- FeNi2LiAl2 intermetallic [No. 6]: DFT-PBE volume 12.0 Å³ per atom
- Na5LiC6 [Imm2]: optB88-vdW (remark: doubtful: it includes the strain energy of another functional's geometry) formation energy 0.04 eV per atom
- magnesium cadmium mercury selenide MgCd2HgSe4 [No. 8], (010)-oriented surface, t_film = 10.7 Å: DFT-PBEsol mean distance to the nearest neighbour 2.578 Å, distance between the film's outermost nuclei 9.087 Å, shortest distance between two atoms 2.513 Å
- Ga4 S1 Se3 [No. 156], neutral H interstitial defect (H_i), relative to the pure elements, supercell of 32 atoms: PBE+D3(BJ) (remark: doubtful) formation energy 1.43 eV
- C1 Si5 [No. 119], (100)-oriented surface, H-passivated thin film, t = 3.6 Å: DFT-PBE theoretical band gap 1.00 eV
- Bi1 Sb1 Se3 [No. 160], free-standing 2D crystal, layer number N = 1: PBE+D3(BJ) (remark: doubtful) electron affinity 4.94 eV
- yttrium oxide Y2O3 [No. 56], (010)-oriented surface, t_film = 12.1 Å: MACE-MPA-0 (machine-learned potential) surface energy 0.51 J/m²; vs experiment: Y2O3 (cubic, Ia-3): mean surface energy = 1.66 J/m² (surface enthalpy)
- PtPdGeSi [Pmc21], neutral Pt vacancy, 32-atom cell: DFT-PBE mean outward shift of the defect site's first shell of neighbours -0.095 Å, largest shift of a host atom 0.255 Å
- Hf1 N4 Si2 [No. 6]: DFT-PBE formation energy -1.07 eV per atom
- hafnium zirconium selenide HfZrSe4 [No. 119], (100)-oriented surface, t_film = 7.9 Å: DFT-PBE (remark: doubtful: the cell's symmetry or starting geometry may have kept it from a lower structure) ionization energy 5.38 eV
- α-quartz SiO2 [No. 154], (0001)-oriented surface, t_film = 10.9 Å: rSCAN ionization energy 8.75 eV; vs experiment: SiO2 (amorphous): ionisation energy = 9.4 eV
- scandium telluride Sc8Te [No. 189]: WC density of states within about 0.4 eV of the Fermi level 1.223 states/eV per atom
- wurtzite CdSe [No. 186]: WC (remark: doubtful: it includes the strain energy of another functional's geometry) formation energy -0.56 eV per atom; vs experiment: formation enthalpy = -142 kJ/mol, or -0.7359 eV/atom (α, 298.15 K, third-law evaluation of vapour pressures, Knudsen torsion effusion)
- Cu2GaAlO4 [P-3m1], neutral Ga vacancy, 32-atom cell: DFT-r2SCAN net spin moment of the cell 3 μB, largest spin moment on one atom 0.235 μB
- InGa2Al2P5 [Pm]: DFT-PBEsol mean distance from Ga to its 4 nearest neighbours 2.368 Å, mean distance from In to its 4 nearest neighbours 2.497 Å
- Cd4 Se3 Te1 [No. 186]: DFT-PBEsol density 5.688 g/cm³, mean distance to the nearest neighbour 2.662 Å, lattice constant a 8.758 Å, lattice constant c 7.157 Å, mean distance from Te to its 4 nearest neighbours 2.795 Å, mean distance from Se to its 4 nearest neighbours 2.646 Å